DFT results

With HSE06, we obtain for a neutral hafnium vacancy (site 2 of 2) in ordered HfAs0.5P0.5 (R3m) (vs. pure elements, 52 atoms/cell) (remark: doubtful: it includes the strain energy of another functional's geometry) an energy of formation of 3.81 eV.
With r²SCAN+rVV10, we obtain for LiMnPO5 (P-1) a highest spin moment of any atom of 2.430 Bohr magnetons.